DFT results

We ran r2SCAN on the (1 1 0) surface of hafnium manganese nitride (Hf$_3$MnN) in Cmcm, No. 63 and found that its surface formation energy is 2.11 J/m2.

When the (01-12) surface of SrNi4O8 in R-3m is calculated with r2SCAN+U, the surface formation energy is 0.84 J/m2.

When the (1 0 0) surface of Cu-Ga compound Cu$_6$Ga$_5$ in Cm, No. 8 is calculated with r2SCAN, the surface formation energy is 0.75 J/m2.

When the (110) surface of ErPbH in P4/nmm is calculated with r2SCAN+rVV10, the surface formation energy is 0.89 J/m2.

We ran r2SCAN on the (112) surface of SrAu2Cd5 in Immm and found that its surface formation energy is 0.68 J/m2.

When the (2$\bar{1}$$\bar{1}$2) surface of GaSiO$_3$ in P$\bar{3}$1m, No. 162 is calculated with r2SCAN+rVV10, the surface formation energy is 1.46 J/m2.

We ran r2SCAN on the (1 0 1) surface of lanthanum indium bromide (LaIn$_2$Br$_5$) in Pnma, No. 62 and found that its surface formation energy is 0.12 J/m2.

We ran r2SCAN on the (10$\bar{1}$1) surface of technetium cobalt germanide (Tc$_4$Co$_{11}$Ge$_5$) in R$\bar{3}$m, No. 166 and found that its surface formation energy is 2.08 J/m2.

When the (1 1 3) surface of zirconium tantalum silicide (Zr$_3$TaSi$_2$) in Fmm2, No. 42 is calculated with r2SCAN, the surface formation energy is 2.25 J/m2.

We ran r2SCAN on the (1 0 0) surface of Heusler SnFeCo$_2$ and found that its surface formation energy is 1.67 J/m2.

When the (1 1 2) surface of La-Sn-Bi compound LaSnBi in P4/nmm, No. 129 is calculated with r2SCAN+rVV10, the surface formation energy is 0.68 J/m2.

We ran r2SCAN on the (0001) surface of HfTi2MnCo8 in R3m and found that its surface formation energy is 2.63 J/m2.

When the (301) surface of Bi13O20 in I23 is calculated with r2SCAN, the surface formation energy is 0.49 J/m2.

We ran r2SCAN+rVV10 on the (0 0 1) surface of barium titanium sulfide (Ba$_2$TiS$_4$) in Pnma, No. 62 and found that its surface formation energy is 0.41 J/m2.

When the (01$\bar{1}$2) surface of Mn-Co-Ga compound Mn$_4$Co$_5$Ga in R$\bar{3}$m, No. 166 is calculated with r2SCAN, the surface formation energy is 2.34 J/m2.

When the (20$\bar{2}$1) surface of strontium calcium antimonide (SrCa$_2$Sb$_2$) in P$\bar{3}$m1, No. 164 is calculated with r2SCAN, the surface formation energy is 0.59 J/m2.

We ran r2SCAN+rVV10 on the (1 1 $\bar{1}$) surface of α-AgSbS$_2$ in C2/c, No. 15 and found that its surface formation energy is 0.45 J/m2.

We ran r2SCAN on the (221) surface of Mn5Fe3 in Cmmm and found that its surface formation energy is 2.01 J/m2.

When the (112) surface of Zr2Ga in I4/mcm is calculated with r2SCAN, the surface formation energy is 1.81 J/m2.

We ran r2SCAN on the (11-22) surface of C14 ZrFe2 in P63/mmc and found that its surface formation energy is 2.38 J/m2.

We ran r2SCAN on the (1 0 1) surface of strontium zinc oxide (SrZnO$_2$) in Pnma, No. 62 and found that its surface formation energy is 0.92 J/m2.

When the (01$\bar{1}$3) surface of BeCaPH in P3m1, No. 156 is calculated with r2SCAN, the surface formation energy is 1.06 J/m2.

When the (2 1 1) surface of Fe-Co compound Fe$_3$Co in P4/mmm, No. 123 is calculated with r2SCAN, the surface formation energy is 2.83 J/m2.

We ran r2SCAN+rVV10 on the (0 2 3) surface of samarium indium selenide (Sm$_4$InSe$_2$) in Cmcm, No. 63 and found that its surface formation energy is 0.99 J/m2.

We ran r2SCAN on the (2 0 1) surface of sodium gallium phosphide (NaGaP) in C2/m, No. 12 and found that its surface formation energy is 0.44 J/m2.

We ran r2SCAN on the (110) surface of Sn4S5 in I4/m and found that its surface formation energy is 0.14 J/m2.

We ran r2SCAN on the (11$\bar{2}$0) surface of alpha-AlLi$_3$H$_6$ and found that its surface formation energy is 0.45 J/m2.

We ran r2SCAN on the (0 1 0) surface of orthorhombic BaCl$_2$ in Pnma, No. 62 and found that its surface formation energy is 0.33 J/m2.

We ran r2SCAN on the (3 0 1) surface of calcium zinc platinum oxide (CaZn$_3$Pt$_4$O$_{12}$) in Im$\bar{3}$, No. 204 (remark: may be polar) and found that its surface formation energy is 1.49 J/m2.

We ran r2SCAN+rVV10 on the (2 3 0) surface of Cd$_4$OS$_3$ in Pmn2$_1$, No. 31 and found that its surface formation energy is 0.61 J/m2.

When the (1 0 2) surface of In$_4$GeSb$_2$Te in I$\bar{4}$2m, No. 121 is calculated with PBEsol, the surface formation energy is 0.45 J/m2.

We ran r2SCAN on the (110) surface of zinc-blende MgSe in F-43m and found that its surface formation energy is 0.54 J/m2.